When scandium tantalate (I4_1md) is calculated with DFT-r2SCAN, the softest optical mode frequency at q = 0 (negative if unstable) is 99.26 1/cm, the mean electronic dielectric constant ε_∞ is 4.778, the n_∞ (orientational average) is 2.186 and the birefringence n_∥ − n_⊥ relative to the optic axis is 0.079.